Computed values

crystal; space group; system; theory; remark; result
the reaction C2* → 2 C* on Al-terminated Ni2Al3(10-11); -; -; r2SCAN+rVV10//rev-vdW-DF2; "the same calculation in rev-vdW-DF2 missed its lab check; the saddle has no imaginary mode on a rigid slab; a much lower path may exist"; activation barrier from the adsorbed reactant 1.98 eV
V_N–F pair near the Al₂SiO₅/GaN(0001) heterointerface; -; depth 1.5 Å in the GaN, Ga-polar (0001) face against Al₂SiO₅, interface 1; DFT-HSE06; "one site in one model; its depth differs with its charge; not checked against measurements"; "binding energy (positive if bound) relative to a free F atom (charge 0 before and after) 5.05 eV; binding energy (positive if bound) relative to a free F atom (Fermi level at the CBM of GaN) 4.60 eV"
wurtzite AlN; P63mc; Be on Al's site, net spin 1 μB at charge 0 and 0 μB at charge -1; HISS + one-dimensional multiphonon theory with HSE06 coupling; "the carrier changes its orbital on the way; from an extrapolated curve; near or past the s-wave limit, so it only shows fast capture; such values missed their lab check badly, and real capture can be far faster"; direct multiphonon capture cross-section at 300 K (hole capture at charge -1) 2.1e-12 cm²
α-cristobalite SiO2(101) with 4.9 single silanols per nm²; -; "Br atom (bonded to In; accepting an H bond from O; one of 3 alike) of intact adsorbed InBr3, coverage 0.61 per nm²"; HSE06 ΔSCF on r2SCAN+rVV10 geometries; its lab check passed, but had no case like this; core-level Br 3d5/2 binding energy (from the vacuum level of the adsorbate-free surface, calibrated to one measured line) 75.14 eV
Al₂O₃ cluster model AlCl₂(H₂O)-OAl(OH)₂(H₂O) in the intermediate state of its Al–O bond-breaking reaction with HCl in water; -; "3 further explicit waters, etchant at 1 mol/L, its parts already together, a path on which the metal first binds the new group; at this point: with the bond whole and a new group other than water on the metal"; B3LYP-D4/C-PCM; -; Al-O distance (bond to the leaving group) 1.906 Å
β-Si₃N₄ (0001) surface with NH₂ and NH coverages of 6.0 and 6.0 nm⁻², loaded with 5.3 nm⁻² HCl; -; one impact of a neutral 25 eV Ar atom, polar angle 0°, aim 0.1 Å from highest Si, trajectory clearing an H at 4.1 Å above the top by 1.22 Å and an H at 3.1 Å above the top by 0.33 Å, T_slab = 0 K; r2SCAN molecular dynamics; "not checked against measurements; a longer run might end differently; an atom too slow to escape was removed all the same; one trajectory, not a mean"; "number of the slab's bonds left broken (between the atoms that remain, after relaxing) 0.00; number of new bonds in the slab (between the atoms that remain, after relaxing) 0.00"
ordinary O atom close to the interface between amorphous Al₂O₃ and the underlying ZnO(11-20); -; 5.3 Å into the amorphous Al2O3 from interface 2, total charge +1, reaction: among the atoms of O-H, a step that breaks O-Al, Al-O, Al-O, Al-O and O-H and forms O-H, Al-O, Al-O, Al-O, Al-O and Al-O; r2SCAN + transition-state theory with a kT/h prefactor; "one path at one site in one model; a more direct path may be much lower; HSE06 and r2SCAN have different tops; not checked against measurements"; "log10 of the zero-point-corrected forward rate per second (at 125 °C) -20.0; log10 of the zero-point-corrected forward rate per second (at 400 °C) -6.3; log10 of the zero-point-corrected reverse rate per second (at 125 °C) -2.9; log10 of the zero-point-corrected reverse rate per second (at 400 °C) 3.8"
a-Ta₃N₅; -; one He atom, most stable site in a single supercell, center 2.6 Å from the nearest unperturbed host atom, shortest guest–host distance d(He–N) = 2.61 Å, static; r2SCAN+rVV10; a learned potential made the glass; "Bader charge of He -0.03 e; largest displacement of an atom of the glass 0.02 Å; strain energy of the glass 0.00 eV"
the reaction CCCHCHO* + O* → CCCHCO* + OH* on Rh(100); -; -; RPBE//rev-vdW-DF2; not checked against measurements; reaction energy (each species adsorbed separately) -0.22 eV
ZnInGaO₄ (IGZO); R3m; B in an interstitial position, ordered approximant, 1e20 defects/cc, each with charge +3, excl. free-carrier scattering, directional avg.; HSE06 (partly with r2SCAN force constants) + T-matrix and Boltzmann transport; "the same calculation in r2SCAN missed its lab check on dopants that give free carriers; the defect's scattering is probably a little low; the real, disordered material conducts heat much less well"; "lattice thermal conductivity at 200 K 20.8 W/(m K); lattice thermal conductivity at 400 K 11.1 W/(m K); lattice thermal conductivity at 600 K 7.81 W/(m K)"
a single Mn adatom at an A step (with a square microfacet) of Ru(0001); -; -; DFT-PBEsol; -; energy at the step's foot relative to the terrace -1.006 eV
bare, unpassivated NiSi(010) (space group No. 62, Pnma setting, b shortest); -; O atom (bonded to C, and to Si of the surface) of intact adsorbed dicobalt hexacarbonyl tert-butylacetylene, adsorbate coverage of 0.44 per nm²; RPBE ΔSCF on r2SCAN+rVV10 geometries; "not checked against measurements; the thin slab distorts; the surface is metastable, as it has a lower form; partly dissociated, with a bond stretched by over 18%; a bond of the surface opens"; core-level O 1s binding-energy shift (relative to O bonded to C in gaseous CCTBA, after adding the adsorbate-free surface's work function) -2.46 eV
ordered AlSb₀.₅As₀.₅; P-4m2; Cr in an interstitial position, alloy with an ordered atomic arrangement; r2SCAN+rVV10 with HSE06 band edges; "a lower state may be missing; a further charge may be stable"; "highest stable charge 2 e; lowest stable charge 0.00 e"
ferroelectric orthorhombic hafnium dioxide; -; Si incorporated on the Hf sublattice neighboring H in an interstitial position, charge 0, spin 1/2, about C1 symmetry, nucleus: O with 1 Si at 1.64 Å and 2 Hf at 2.19 to 2.21 Å, 1.64 Å from the atom with the most spin; PBEsol on HSE06 geometries; "this charge is never the stable one; the electron may be partly the host's own"; "isotropic ¹⁷O hyperfine coupling a -54.0 MHz; axial ¹⁷O hyperfine coupling b (A∥ = a + 2b) -12.2 MHz; net spin on the atom (in its Voronoi cell) 0.075 electrons"
reaction Co(Me-amd)2* → Co(CH3NC(CH3)NCH2)(Me-amd)* + H* on Co/Si-terminated CoSi(100) precovered with 10.2 H per nm²; -; 1.56 nm² cell, Me-amd: N,N'-dimethylacetamidinate; harmonic transition-state theory on RPBE//rev-vdW-DF2; "the barrier may be far too high, as the path may not begin at the reactant's lowest pose; any barrier to entering the layer is left out; may be too fast, as any rise to the separated fragments isn't counted"; log10 of the reaction probability per collision from the gas (300 °C, if the layer doesn't block it) -25.6
gaseous Ga(OH)3; -; name: trihydroxogallium; binary-encounter-Bethe (BEB) theory on G0W0 levels//ωB97X-D3(BJ); not checked against measurements; "total electron-impact ionization cross section at 12 eV 0.00869 Å²; total electron-impact ionization cross section at 15 eV 0.749 Å²; total electron-impact ionization cross section at 20 eV 2.39 Å²; total electron-impact ionization cross section at 30 eV 4.95 Å²; total electron-impact ionization cross section at 50 eV 7.62 Å²; total electron-impact ionization cross section at 70 eV 8.57 Å²"
amorphous In-Ga-Zn oxide (In:Ga:Zn = 1:4:1); -; "Ga atom (neighbours O at 1.79, 1.80, 1.89 and 1.91 Å; nearest metal In at 2.80 Å; 2.71 Å from the defect) at an O vacancy (charge +2; the missing O was bonded to 3 Ga; nearest metals Ga at 2.4 Å, Ga at 2.7 Å, Ga at 2.9 Å, Ga at 3.3 Å and Ga at 3.5 Å)"; LAK on r2SCAN geometries; "such values missed their lab check; a learned potential made the glass"; "quadrupole coupling C_Q of ⁷¹Ga -23.6 MHz; field-gradient asymmetry η 0.43"
diamond cubic elemental silicon; Fd-3m; substitutional Bi neighboring substitutional Zn, ground-state structure at each charge state q; DFT-HSE06; -; "change in formation energy at a hydrostatic volume change of -1.5% (charge -1, Fermi level at the valence band top) 152 meV; change in formation energy at a hydrostatic volume change of +1.5% (charge -1, Fermi level at the valence band top) -151 meV; change in formation energy at -2% biaxial strain in the (001) plane in the most favourable orientation (charge -1, Fermi level at the valence band top) 148 meV; change in formation energy at +2% biaxial strain in the (001) plane in the most favourable orientation (charge -1, Fermi level at the valence band top) -433 meV; change in formation energy at -1% strain under uniaxial stress along [110] in the most favourable orientation (charge -1, Fermi level at the valence band top) -21 meV; change in formation energy at +1% strain under uniaxial stress along [110] in the most favourable orientation (charge -1, Fermi level at the valence band top) -105 meV"
a-In-Zn-O (cation ratio In:Zn = 1:3); -; O atom (neighbours Zn at 1.92 Å (which has 4 O), Zn at 1.94 Å (4 O), Zn at 1.96 Å (4 O), Zn at 2.25 Å (5 O)), defect-free cell from quench 5, reconstructed into a lower-energy geometry, 1 eV spectral smearing, energy scale anchored to the experimental peak of ZnO; LAK with a full core hole on r2SCAN geometries; "not checked against measurements; a learned potential made the glass"; "peak cross-section of the O K-edge absorption (1st of 3 peaks) 1.01 Mb; peak cross-section of the O K-edge absorption (2nd of 3 peaks) 0.54 Mb; peak cross-section of the O K-edge absorption (3rd of 3 peaks) 0.44 Mb"
tungsten at a Σ3 (112)[1-10] symmetrical tilt grain boundary in face-centered cubic copper; -; on Cu sites, solute coverage 6.39 atoms/nm²; PBEsol + Landauer transport; "the same calculation in r2SCAN missed its lab check on pure metals' clean boundaries; may not be converged"; "specific resistance added to the clean boundary's 0.877 fΩ m²; specific resistance 0.981 fΩ m²; mean electron reflection probability 52.6 %; Landauer conductance per area 0.5358 ×10¹⁵ S/m²"
4H-carborundum; -; Ga incorporated on the Si sublattice neighboring H in an interstitial position, at the k site of Si, total magnetic moment 1 μ_B for q = -1 and 0 μ_B for q = -2; DFT-HSE06; "one charge is never the lowest (negative U); the pair isn't bound at some charges; such values missed their lab check"; "relaxation energy (charge -1, from the geometry of charge -2) 0.67 eV; Huang Rhys factor (charge -1, from the geometry of charge -2) 9.9; effective phonon energy (charge -1, along the -1/-2 configuration coordinate) 64 meV; relaxation energy (charge -2, from the geometry of charge -1) 0.79 eV; Huang Rhys factor (charge -2, from the geometry of charge -1) 10; effective phonon energy (charge -2, along the -1/-2 configuration coordinate) 74 meV"
thermal ALD of Mo5Si3 on Si-terminated Mo5Si3(110) from MoF6, then SiCl4, then H2; -; doses: 10 Pa for 2 s then 100 Pa for 10 s then 100 Pa for 10 s, with 5 s purges; a mean-field microkinetic model on rev-vdW-DF2 (worse than guessing on published processes); "this model missed its lab check; saturation is unsure, as dense layers rebuild the surface; no growth of Mo5Si3; that may be false, as this functional puts deposition too far uphill"; "net Mo growth per cycle (100 °C) 0.00 atoms/nm²; net Si growth per cycle (100 °C) -0.0059 atoms/nm²; net Mo growth per cycle (200 °C) 0.00 atoms/nm²; net Si growth per cycle (200 °C) 0.00 atoms/nm²; net Mo growth per cycle (300 °C) 0.00 atoms/nm²; net Si growth per cycle (300 °C) 0.00 atoms/nm²"
intermediate formed when RhCl(CO)₂ undergoes gas-phase ligand exchange with SiF₄ to yield RhF(CO)₂ and SiClF₃; -; singlet, with both the reactant and the product bonds; ωB97X-D3(BJ); -; "Si-Cl distance (bond that the reaction forms) 2.23 Å; Si-Cl Mayer bond order (bond that the reaction forms) 0.76"
shorted MIM capacitor with a wurtzite AlN(0001) dielectric and Pt(111) electrodes; -; 8 cation planes thick, fcc Pt strained to fit the film, abrupt single-domain model, with 1/3 N removed for each outermost cation at its top interface, polarized away from the top interface, planes counted from the interface that the polarization points away from; r2SCAN+rVV10; "not checked against measurements; an electrode reconstructed"; "mean cation Bader charge in cation plane 1 2.33 e; mean cation Bader charge in cation plane 2 2.40 e; mean cation Bader charge in cation plane 3 2.40 e; mean cation Bader charge in cation plane 4 2.40 e; mean cation Bader charge in cation plane 5 2.40 e; mean cation Bader charge in cation plane 6 2.40 e"
W on Ga's site with added H near the interface of amorphous Al2O3 on β-Ga2O3(-201); -; 2.3 Å into β-Ga₂O₃ from interface 1; DFT-r2SCAN; "one site in one model; the passivant doesn't stay bonded at the defect; its depth differs with its charge; not checked against measurements"; "binding energy (positive if bound) relative to a free H atom (charge +3 before and after) 2.81 eV; binding energy (positive if bound) relative to a free H atom (charge +2 before and after) 2.28 eV; binding energy (positive if bound) relative to a free H atom (charge +1 before and after) 1.11 eV; binding energy (positive if bound) relative to a free H atom (Fermi level at the VBM of β-Ga2O3) 4.44 eV; binding energy (positive if bound) relative to a free H atom (Fermi level at mid-gap of β-Ga2O3) 2.93 eV; binding energy (positive if bound) relative to a free H atom (Fermi level at the CBM of β-Ga2O3) 1.60 eV"
(111) BaF₂ surface; -; reaction Ba* + 2 F* + 2 CH4(g) → Ba vacancy + Ba(CH3)2(g) + 2 HF(g) at a top Ba atom (originally bonded to 7 F), surface unit cell of 1.48 nm²; rev-vdW-DF2//r2SCAN+rVV10; r2SCAN+rVV10 missed its lab check on which materials etch; overall reaction energy per atom removed 11.19 eV
Al-doped polar orthorhombic HfO₂ (Pca2₁) with Al on 12.5% of cation sites and charge-compensating vacancies on 3.12% of O sites; -; -2% biaxially strained (001) film, disorder represented by a single Hf₂₈Al₄O₆₂ SQS, concerted polarization flip via Pbcm as the oxygens pass between cations from one side of their plane to the other; HSE06 on r2SCAN+rVV10 geometries; a more distorted form of the stress-free polar phase is lower; theoretical band gap (at the transition state) 4.76 eV
amorphous In-Ga-Zn oxide (In:Ga:Zn = 2:1:1); -; metal with the most spin at an O vacancy (charge +1); DFT-r2SCAN; "not checked against measurements; a learned potential made the glass; this method's Ga and In couplings were 30 to 70% too small in two measured radicals; the isotropic part lacks core polarization; such forms are almost never the stable ones; some sites may ionize in a larger cell"; "isotropic ¹¹⁵In hyperfine coupling (mean over 18 sites where that is In) 2487 MHz; isotropic ¹¹⁵In hyperfine coupling (lowest of 18 sites where that is In) 1290 MHz; isotropic ¹¹⁵In hyperfine coupling (highest of 18 sites where that is In) 4032 MHz; scatter (1σ) of the isotropic ¹¹⁵In hyperfine coupling (over 18 sites where that is In) 973 MHz; isotropic ¹¹⁵In hyperfine coupling (mean over the 11 sites where it's bonded to 4 O) 2843 MHz"
Ge at an W site in a-W₅₀Si₂₀N₃₀; -; average over sites; RPBE on r2SCAN geometries; "not checked against measurements; a learned potential made the glass"; substitution energy (against bulk Ge and bulk W) 1.36 eV
reaction Hf(N(CH3)2)(NH3)(Cp)* → Hf(N(CH3)2)(NH2)(Cp)* + H* on Hf/N-terminated HfN(100); -; -; optB88-vdW//rev-vdW-DF2; this method puts whole depositions too far uphill; reaction energy (each species adsorbed separately) -2.00 eV
alpha-aluminium oxide; R-3c; C incorporated on the O sublattice neighboring Ga incorporated on the Al sublattice, charge +1, spin 1/2, about C1 symmetry, nucleus: O with 1 C at 1.52 Å and 3 Al at 1.86 to 2.08 Å, 1.52 Å from the atom with the most spin; DD-PBE0 on HSE06 geometries; this charge is never the stable one; "isotropic ¹⁷O hyperfine coupling a -4.96 MHz; axial ¹⁷O hyperfine coupling b (A∥ = a + 2b) -8.18 MHz; quadrupole coupling eQVzz/h of ¹⁷O -8.82 MHz; net spin on the atom (in its Voronoi cell) 0.037 electrons"
Al₃Ir; P6₃/mmc; freestanding [0001]-oriented nanowire, 0.63 nm in diameter,, 16 atoms/cell, cell formula Al₁₂Ir₄; PBEsol on rescaled r2SCAN geometries; partly reconstructed from the ideal cut; density of states at the Fermi level (broadened, with the Fermi level inside its gap) 0.305 states/(eV atom)